First-principles data

Ba2Rh5B4 (Fmmm) | DFT-r2SCAN | electrons per atom (filled shells, Ba 5p): 5.9 | band centre from the Fermi level (filled shells, Ba 5p): -13.09 eV | electrons per atom (filled shells, Rh 4d): 8.3 | band centre from the Fermi level (filled shells, Rh 4d): -2.93 eV | electrons per atom (filled shells, B 2p): 2.4 | band centre from the Fermi level (filled shells, B 2p): -3.57 eV
orthorhombic Ga6HfV6 (Immm) | DFT-r2SCAN | electrons per atom (filled shells, Ga 4p): 2.3 | band centre from the Fermi level (filled shells, Ga 4p): -2.71 eV
monoclinic C9H5Cl2NO (P2/c) | r²SCAN+rVV10 | electrons per atom (filled shells, N 2p): 3.4 | band centre from the valence band top (filled shells, N 2p): -4.20 eV | electrons per atom (filled shells, Cl 3p): 5.1 | band centre from the valence band top (filled shells, Cl 3p): -3.65 eV
triclinic C11H7AuIN (P-1) | r²SCAN+rVV10 | electrons per atom (filled shells, C 2p): 2.8 | band centre from the valence band top (filled shells, C 2p): -4.84 eV | electrons per atom (filled shells, I 5p): 5.5 | band centre from the valence band top (filled shells, I 5p): -1.24 eV
SrAg3S3 (R-3) | DFT-r2SCAN | electrons per atom (filled shells, Ag 4d): 9.8 | band centre from the Fermi level (filled shells, Ag 4d): -3.42 eV | electrons per atom (filled shells, S 3p): 5.1 | band centre from the Fermi level (filled shells, S 3p): -2.50 eV
tetragonal BaCuGa2Zn (I-4m2) | DFT-r2SCAN | electrons per atom (filled shells, Ba 5p): 6.0 | band centre from the Fermi level (filled shells, Ba 5p): -13.29 eV | electrons per atom (filled shells, Cu 3d): 9.7 | band centre from the Fermi level (filled shells, Cu 3d): -2.92 eV | electrons per atom (filled shells, Zn 3d): 10 | band centre from the Fermi level (filled shells, Zn 3d): -7.39 eV
monoclinic CePb2Rb3S6 (C2/m) | r²SCAN+rVV10 | electrons per atom (filled shells, Ce 4f): 1.0 | band centre from the Fermi level (filled shells, Ce 4f): -0.99 eV | electrons per atom (filled shells, S 3p): 4.8 | band centre from the Fermi level (filled shells, S 3p): -1.69 eV
hexagonal AlCa2Ir3 (P6_3/mmc) | DFT-r2SCAN | electrons per atom (filled shells, Ir 5d): 8.3 | band centre from the Fermi level (filled shells, Ir 5d): -2.51 eV | electrons per atom (filled shells, Al 3p): 2.2 | band centre from the Fermi level (filled shells, Al 3p): -3.59 eV
trigonal BaIrMnO6 (P312) | r²SCAN+U | electrons per atom (filled shells, O 2p): 4.9 | band centre from the valence band top (filled shells, O 2p): -3.33 eV
tetragonal AlMg2Zr (P4/mmm) | DFT-r2SCAN | electrons per atom (filled shells, Zr 4d): 3.7 | band centre from the Fermi level (filled shells, Zr 4d): -1.44 eV | electrons per atom (filled shells, Al 3p): 2.9 | band centre from the Fermi level (filled shells, Al 3p): -2.24 eV
cubic CoHfIrZr (F-43m) | DFT-r2SCAN | electrons per atom (filled shells, Hf 5d): 3.0 | band centre from the Fermi level (filled shells, Hf 5d): -3.09 eV | electrons per atom (filled shells, Zr 4d): 3.1 | band centre from the Fermi level (filled shells, Zr 4d): -3.04 eV | electrons per atom (filled shells, Co 3d): 7.7 | band centre from the Fermi level (filled shells, Co 3d): -2.68 eV
monoclinic Ba3Ga3Zn2 (C2/m) | DFT-r2SCAN | electrons per atom (filled shells, Ba 5p): 6.0 | band centre from the Fermi level (filled shells, Ba 5p): -14.04 eV | electrons per atom (filled shells, Zn 3d): 10 | band centre from the Fermi level (filled shells, Zn 3d): -7.57 eV | electrons per atom (filled shells, Ga 4s): 1.7 | band centre from the Fermi level (filled shells, Ga 4s): -5.72 eV
orthorhombic Ge3LaSr (Cmcm) | DFT-r2SCAN | electrons per atom (filled shells, Ge 4p): 3.0 | band centre from the Fermi level (filled shells, Ge 4p): -2.94 eV
La2MgIr3P4 (P-4m2) | DFT-r2SCAN | electrons per atom (filled shells, La 5d): 2.3 | band centre from the Fermi level (filled shells, La 5d): -3.19 eV | electrons per atom (filled shells, La 4f): 0.2 | band centre from the Fermi level (filled shells, La 4f): -1.98 eV | electrons per atom (filled shells, Ir 5d): 8.0 | band centre from the Fermi level (filled shells, Ir 5d): -3.28 eV
orthorhombic GaRh4Sb (Cmcm) | DFT-r2SCAN | electrons per atom (filled shells, Sb 5s): 1.5 | band centre from the Fermi level (filled shells, Sb 5s): -10.82 eV | electrons per atom (filled shells, Sb 5p): 3.1 | band centre from the Fermi level (filled shells, Sb 5p): -5.03 eV
tetragonal Ag2AuSr5 (I4/mcm) | DFT-r2SCAN | electrons per atom (filled shells, Ag 4d): 9.9 | band centre from the Fermi level (filled shells, Ag 4d): -5.10 eV | electrons per atom (filled shells, Au 5d): 9.9 | band centre from the Fermi level (filled shells, Au 5d): -4.31 eV